formula & space group & case & theory & remark & result \\
\hline
CuGa₃P₂Se₂ & P-4m2, No. 115 & - & DFT-r2SCAN & without LO-TO splitting & highest Γ-point phonon frequency 373 cm⁻¹ \\
BaCaGe₂O₆ & Fm-3m, No. 225 & - & AFQMC & - & cohesive energy per atom 5.215 eV per atom \\
Ta2WC2Si & I4mm & - & rev-vdW-DF2 & doubtful: it includes the strain energy of another functional's geometry & formation enthalpy -0.22 eV per atom \\
O₄Sr₃V & P2/c, No. 13 & - & DFT-HSE06 & - & frequency of the lowest Γ-point optical mode (negative values denote imaginary frequencies) 95.20 cm⁻¹ \\
AuNa₄P₂Rb & R-3m, No. 166 & - & DFT-PBEsol & without LO-TO splitting & highest Γ-point phonon frequency 311 cm⁻¹ \\
Ag₃As₄LiSr₄ & I-42m, No. 121 & - & DFT (LDA) & - & maximum zone-centre vibrational frequency of the computational cell 366.6 cm⁻¹; ΔH_mix relative to LiSrAs (P4/nmm) and AgSrAs (P4/nmm) -6.430 meV atom⁻¹ \\
half-Heusler GePdZr & - & - & v2-sregTM & - & directionally averaged hole effective mass (harmonic mean) 0.514 mₑ \\
AuPS2 & Cm & - & DFT (LDA) & - & G_VRH 25.61 GPa; Young's modulus (Voigt–Reuss–Hill average) 66.05 GPa; νH 0.289 \\
MnP₂V₃ & I4mm, No. 107 & - & r2SCAN+SOC & - & magnetic moment per atom 0.66 μB per atom \\
rock-salt CTi & - & -1.5% uniaxial strain along [001] & DFT-HSE06 & without LO-TO splitting & highest Γ-point phonon frequency 571 cm⁻¹ \\
AgAl₄ & R-3m, No. 166 & - & DFT-HSE06 & - & formation enthalpy -0.02 eV per atom \\
AsBe₂PRa & Cmcm, No. 63 & - & DFT-HSE06 & - & formation enthalpy -0.72 eV per atom \\
AgCuIn₂Ni₂ & P3m1, No. 156 & - & SevenNet-l3i5 (machine-learned potential) & - & volume per atom 15.6 A^3/atom \\
As₃In₄N & P3m1, No. 156 & - & GFN1-xTB (tight binding) & without LO-TO splitting & highest Γ-point phonon frequency 426 cm⁻¹ \\
B₂Co₂Tb & I4/mmm, No. 139 & - & DFT-HSE06 & not the ground state & magnetic moment per atom 1.19 μB per atom \\
Ge6SiC & R3m & +0.5% uniaxial strain along [0001] & GFN1-xTB (tight binding) & - & density of states within about 0.2 eV of the Fermi energy 0.126 states/eV per atom; strain energy 0.189 meV atom⁻¹; σ_uniaxial (tensile > 0) 0.608 GPa \\
PdV & P4/nmm, No. 129 & on the lattice of TaPd & DFT-r2SCAN & - & c-axis resistivity–mean free path product 20.96 10⁻¹⁶ Ω m² \\
HgSeTe₂Zn₂ & Imm2, No. 44 & - & GLLB-SC & - & CBM effective mass 0.06 mₑ \\
Mo3S3Se2Te & Cm & - & HSE06+D3(BJ) & without LO-TO splitting & highest Γ-point phonon frequency 454 cm⁻¹ \\
Pb5C2Ge2Sn & R3m & - & DFT-HSE06 & - & volume per atom 25.3 A^3/atom \\
As₃Sn & Pmm2, No. 25 & - & DFT (LDA) & - & density of states within about 0.2 eV of the Fermi energy 0.433 states/eV per atom \\
Mg₄PbSeTe₄ & I4/mmm, No. 139 & at 4 GPa & DFT-r2SCAN & - & frequency of the lowest Γ-point optical mode (negative values denote imaginary frequencies) 34.40 cm⁻¹ \\
LiPtSiY & F-43m, No. 216 & - & DFT (LDA) & without LO-TO splitting & highest Γ-point phonon frequency 357 cm⁻¹ \\
Al₂Ru & Fddd, No. 70 & - & DFT-r2SCAN & - & frequency of the lowest Γ-point optical mode (negative values denote imaginary frequencies) 132.3 cm⁻¹ \\
Ru2AuAl3 & Cmmm & - & DFT-r2SCAN & - & density of states within about 0.2 eV of the Fermi energy 0.183 states/eV per atom \\
C₂SSeY₄ & P-6m2, No. 187 & - & HSE12 & doubtful & calculated lowest direct band-gap energy E_dir 1.240 eV \\
FePdScZr & I4/mmm, No. 139 & - & PET-OMat-S (machine-learned potential) & - & formation enthalpy -0.49 eV per atom \\
SnGe5Si2 & R3m & - & DFT-PBEsol & without LO-TO splitting & highest Γ-point phonon frequency 456 cm⁻¹ \\
GePb₂Sn & P-4m2, No. 115 & - & DFT-PBEsol & - & density of states within about 0.2 eV of the Fermi energy 0.203 states/eV per atom; mean magnitude of the group velocity on the Fermi surface 6.899 10⁵ m/s; G_VRH 16.01 GPa; Young's modulus (Voigt–Reuss–Hill average) 42.10 GPa; elastic stiffness coefficient c11 62.36 GPa; elastic stiffness coefficient c12 20.67 GPa \\
K₂PbSTe & P2₁/m, No. 11 & - & PBEsol+D3(BJ) & - & calculated Eg 1.10 eV \\
CHf₃N₃V & I4mm, No. 107 & - & PET-OMat-S (machine-learned potential) & not the ground state & elastic stiffness coefficient c44 130.6 GPa; νH 0.241; polycrystalline longitudinal sound velocity 6.147 km/s; polycrystalline shear wave velocity 3.592 km/s; ΘD (elastic) 527.2 K \\
Ni5SiAs & P4/mmm & on the lattice of Ni5GaAs & DFT-PBEsol & - & density of states within about 0.2 eV of the Fermi energy 0.601 states/eV per atom \\